## wurtzite AlN with germanium substituted on 6.25% of cation sites and a compensating cation-vacancy concentration of 2.08% of cation sites, 0 GPa, Al44Ge3N48 quasirandom supercell, single configuration, one polar domain
PBEsol results
remark: the same calculation in r2SCAN+rVV10 missed its lab check
piezoelectric coefficient d33: 6.6 pm/V
piezoelectric coefficient d31: -2.8 pm/V
piezoelectric coefficient d15: -3.2 pm/V
d33,f (clamped film, along c): 4.90 pm/V

## wurtzite GaN with Lu on 16.7% of the cation sites, stress-free, one quasi-random Ga40Lu8N48 cell, single domain
PBEsol results
remark: the same calculation in r2SCAN+rVV10 missed its lab check
piezoelectric coefficient d33: 6.6 pm/V
piezoelectric coefficient d31: -3.0 pm/V
piezoelectric coefficient d15: -3.8 pm/V
d33,f (clamped film, along c): 4.33 pm/V

## C/O co-substituted wurtzite-type Al0.67Sc0.33N with anion fractions x_C = 2.08% and x_O = 2.08%, 0 GPa, Al32Sc16CN46O quasirandom supercell, single configuration, one polar domain
HSE06 results
remark: the same calculation in r2SCAN+rVV10 missed its lab check
piezoelectric coefficient d33: 22.2 pm/V
piezoelectric coefficient d31: -7.8 pm/V
piezoelectric coefficient d15: -2.2 pm/V
d33,f (clamped film, along c): 12.22 pm/V

## wurtzite-structure GaN containing 16.7 at.% magnesium and 16.7 at.% silicon relative to total cations, 0 GPa, Ga32Mg8Si8N48 quasirandom supercell, single configuration, one polar domain
PBEsol results
remark: the same calculation in r2SCAN+rVV10 missed its lab check
piezoelectric coefficient d33: 3.7 pm/V
piezoelectric coefficient d31: -1.8 pm/V
piezoelectric coefficient d15: -3.5 pm/V
d33,f (clamped film, along c): 2.67 pm/V

## wurtzite-structure GaN containing 12.5 at.% zinc and 12.5 at.% tin relative to total cations, 0 GPa, Ga36Zn6Sn6N48 quasirandom supercell, single configuration, one polar domain
HSE06 results
remark: the same calculation in r2SCAN+rVV10 missed its lab check
piezoelectric coefficient d33: 3.5 pm/V
piezoelectric coefficient d31: -1.7 pm/V
piezoelectric coefficient d15: -3.5 pm/V
d33,f (clamped film, along c): 2.52 pm/V

## wurtzite GaN with germanium substituted on 18.8% of cation sites and a compensating cation-vacancy concentration of 6.25% of cation sites, 0 GPa, Ga36Ge9N48 quasirandom supercell, single configuration, one polar domain
r2SCAN results
remark: the same calculation in r2SCAN+rVV10 missed its lab check
piezoelectric coefficient d33: 2.7 pm/V
piezoelectric coefficient d31: -1.4 pm/V
piezoelectric coefficient d15: -3.1 pm/V
d33,f (clamped film, along c): 2.04 pm/V

## W-doped polar orthorhombic (Pca2_1) Hf0.5Zr0.5O2 with W on 6.25% of the cation sites and compensating vacancies on 3.12% of the cation sites, σ = 0, Zr15Hf14W2O64 SQS (one configuration), monodomain, direction 1 = longest axis, direction 3 = +P defined from the fluorite structure
LDA results
remark: not checked against measurements
piezoelectric coefficient d33: -3.1 pm/V
piezoelectric coefficient d31: -2.2 pm/V
piezoelectric coefficient d32: -1.7 pm/V
piezoelectric coefficient d15: -2.1 pm/V
piezoelectric coefficient d24: 7.4 pm/V
d33,f (clamped film, along c): -4.46 pm/V

## polar orthorhombic (Pca21) ZrO2 with Mn on 3.12% of the cation sites and compensating vacancies on 1.56% of the O sites, stress-free, one quasi-random Zr31MnO63 cell, single domain, axis 1 the long one and 3 along the polarization as counted from fluorite
r2SCAN results
remark: not checked against measurements
piezoelectric coefficient d33: -1.5 pm/V
piezoelectric coefficient d31: -3.5 pm/V
piezoelectric coefficient d32: -3.2 pm/V
piezoelectric coefficient d15: -3.6 pm/V
piezoelectric coefficient d24: 8.8 pm/V
d33,f (clamped film, along c): -3.48 pm/V

## Y-doped wurtzite GaN with Y on 4.17% of cation sites, 0 GPa, Ga46Y2N48 quasirandom supercell, single configuration, one polar domain
r2SCAN results
remark: the same calculation in r2SCAN+rVV10 missed its lab check
piezoelectric coefficient d33: 3.3 pm/V
piezoelectric coefficient d31: -1.6 pm/V
piezoelectric coefficient d15: -3.3 pm/V
d33,f (clamped film, along c): 2.35 pm/V

## polar orthorhombic (Pca21) ZrO2 with Cd on 6.25% of the cation sites and compensating vacancies on 3.12% of the O sites, stress-free, one quasi-random Zr30Cd2O62 cell, single domain, axis 1 the long one and 3 along the polarization as counted from fluorite
r2SCAN+rVV10 results
remark: not checked against measurements
piezoelectric coefficient d33: -1.9 pm/V
piezoelectric coefficient d31: -1.0 pm/V
piezoelectric coefficient d32: -3.8 pm/V
piezoelectric coefficient d15: -1.6 pm/V
piezoelectric coefficient d24: 8.0 pm/V
d33,f (clamped film, along c): -3.52 pm/V

## polar orthorhombic (Pca21) HfO2 with Cd on 6.25% of the cation sites and compensating vacancies on 3.12% of the O sites, stress-free, one quasi-random Hf30Cd2O62 cell, single domain, axis 1 the long one and 3 along the polarization as counted from fluorite
r2SCAN+rVV10 results
remark: not checked against measurements
piezoelectric coefficient d33: -1.6 pm/V
piezoelectric coefficient d31: -1.7 pm/V
piezoelectric coefficient d32: -2.4 pm/V
piezoelectric coefficient d15: -1.6 pm/V
piezoelectric coefficient d24: 6.0 pm/V
d33,f (clamped film, along c): -2.97 pm/V

## erbium-doped Hf0.5Zr0.5O2 in the polar Pca2_1 phase, Er on 18.8% of cation sites with compensating V_O on 4.69% of O sites, σ = 0, Hf13Zr13Er6O61 SQS (one configuration), monodomain, direction 1 = longest axis, direction 3 = +P defined from the fluorite structure
r2SCAN+rVV10 results
remark: not checked against measurements; the polar phase is strongly distorted; a more distorted form of the stress-free polar phase is lower; functionals disagree widely
piezoelectric coefficient d33: -1.4 pm/V
d33,f (clamped film, along c): -1.65 pm/V

## wurtzite-type GaN substituted with calcium on 6.25% of the cation sites and compensating nitrogen vacancies on 2.08% of the nitrogen sites, 0 GPa, Ga45Ca3N47 quasirandom supercell, single configuration, one polar domain
r2SCAN results
remark: the same calculation in r2SCAN+rVV10 missed its lab check
piezoelectric coefficient d33: 4.0 pm/V
piezoelectric coefficient d31: -1.8 pm/V
piezoelectric coefficient d15: -3.4 pm/V
d33,f (clamped film, along c): 3.00 pm/V

## polar Pca2₁ HfO2 with cation-site Al and anion-site F fractions of 3.12% and 1.56% respectively, σ = 0, Hf31AlO63F SQS (one configuration), monodomain, direction 1 = longest axis, direction 3 = +P defined from the fluorite structure
r2SCAN+rVV10 results
remark: not checked against measurements
piezoelectric coefficient d33: -1.9 pm/V
piezoelectric coefficient d31: -3.6 pm/V
piezoelectric coefficient d32: -1.9 pm/V
piezoelectric coefficient d15: -3.5 pm/V
piezoelectric coefficient d24: 6.2 pm/V
d33,f (clamped film, along c): -3.50 pm/V

## Be-doped wurtzite Zn0.67Mg0.33O with Be on 16.7% of cation sites, 0 GPa, Zn24Mg16Be8O48 quasirandom supercell, single configuration, one polar domain
HSE06 results
remark: the same calculation in r2SCAN+rVV10 missed its lab check
piezoelectric coefficient d33: 11.1 pm/V
piezoelectric coefficient d31: -5.1 pm/V
piezoelectric coefficient d15: -6.9 pm/V
d33,f (clamped film, along c): 6.12 pm/V

## polar orthorhombic (Pca21) ZrO2 with Al on 3.12% of the cation sites and Ta on 3.12% of the cation sites, stress-free, one quasi-random Zr30AlTaO64 cell, single domain, axis 1 the long one and 3 along the polarization as counted from fluorite
LDA results
remark: not checked against measurements
piezoelectric coefficient d33: -3.4 pm/V
piezoelectric coefficient d31: -1.7 pm/V
piezoelectric coefficient d32: -2.9 pm/V
piezoelectric coefficient d15: -2.6 pm/V
piezoelectric coefficient d24: 9.9 pm/V
d33,f (clamped film, along c): -4.94 pm/V

## polar orthorhombic (Pca21) Hf0.5Zr0.5O2 with Ga on 6.25% of the cation sites, Sc on 6.25% of the cation sites and compensating vacancies on 3.12% of the O sites, stress-free, one quasi-random Hf14Zr14Ga2Sc2O62 cell, single domain, axis 1 the long one and 3 along the polarization as counted from fluorite
r2SCAN results
remark: not checked against measurements; a more distorted form of the stress-free polar phase is lower
piezoelectric coefficient d33: -2.3 pm/V
piezoelectric coefficient d31: -4.7 pm/V
piezoelectric coefficient d32: -1.9 pm/V
piezoelectric coefficient d15: -4.1 pm/V
piezoelectric coefficient d24: 7.6 pm/V
d33,f (clamped film, along c): -4.13 pm/V

## wurtzite GaN with zirconium substituted on 18.8% of cation sites and a compensating cation-vacancy concentration of 6.25% of cation sites, 0 GPa, Ga36Zr9N48 quasirandom supercell, single configuration, one polar domain
r2SCAN+rVV10 results
remark: this method missed its lab check
piezoelectric coefficient d33: 3.2 pm/V
piezoelectric coefficient d31: -1.3 pm/V
piezoelectric coefficient d15: -5.4 pm/V
d33,f (clamped film, along c): 2.25 pm/V

## polar orthorhombic (Pca21) HfO2 with Ba on 3.12% of the cation sites and compensating vacancies on 1.56% of the O sites, stress-free, one quasi-random Hf31BaO63 cell, single domain, axis 1 the long one and 3 along the polarization as counted from fluorite
PBEsol results
remark: not checked against measurements
piezoelectric coefficient d33: -2.0 pm/V
piezoelectric coefficient d31: -2.6 pm/V
piezoelectric coefficient d32: -2.7 pm/V
piezoelectric coefficient d15: -2.9 pm/V
piezoelectric coefficient d24: 6.7 pm/V
d33,f (clamped film, along c): -3.71 pm/V

## wurtzite-structure GaN containing 4.17 at.% magnesium and 4.17 at.% titanium relative to total cations, 0 GPa, Ga44Mg2Ti2N48 quasirandom supercell, single configuration, one polar domain
r2SCAN results
remark: the same calculation in r2SCAN+rVV10 missed its lab check
piezoelectric coefficient d33: 2.9 pm/V
piezoelectric coefficient d31: -1.4 pm/V
piezoelectric coefficient d15: -2.8 pm/V
d33,f (clamped film, along c): 2.12 pm/V

## wurtzite GaN with Be on 4.17% of the cation sites and Ti on 4.17% of the cation sites, stress-free, one quasi-random Ga44Be2Ti2N48 cell, single domain
HSE06 results
remark: the same calculation in r2SCAN+rVV10 missed its lab check
piezoelectric coefficient d33: 2.6 pm/V
piezoelectric coefficient d31: -1.2 pm/V
piezoelectric coefficient d15: -2.5 pm/V
d33,f (clamped film, along c): 1.92 pm/V

## wurtzite-structure AlN alloyed with Sc at 50% cation-site occupancy, Sc atoms filling entire columns along c, Al24Sc24N48 supercell, zero stress, monodomain
LDA results
remark: uncertain, as one strain is very soft; functionals disagree widely
piezoelectric coefficient d33: 188.2 pm/V

## wurtzite-structure ZnO containing 4.17 at.% sodium and 4.17 at.% indium relative to total cations, 0 GPa, Zn44Na2In2O48 quasirandom supercell, single configuration, one polar domain
r2SCAN results
remark: the same calculation in r2SCAN+rVV10 missed its lab check
piezoelectric coefficient d33: 14.2 pm/V
piezoelectric coefficient d31: -6.7 pm/V
piezoelectric coefficient d15: -13.5 pm/V
d33,f (clamped film, along c): 6.83 pm/V

## ytterbium-doped HfO2 in the polar Pca2_1 phase, Yb on 12.5% of cation sites with compensating V_O on 3.12% of O sites, σ = 0, Hf28Yb4O62 SQS (one configuration), monodomain, direction 1 = longest axis, direction 3 = +P defined from the fluorite structure
PBEsol results
remark: not checked against measurements
piezoelectric coefficient d33: -1.0 pm/V
piezoelectric coefficient d31: 3.1 pm/V
piezoelectric coefficient d32: -3.5 pm/V
piezoelectric coefficient d15: 5.2 pm/V
piezoelectric coefficient d24: 9.5 pm/V
d33,f (clamped film, along c): -1.26 pm/V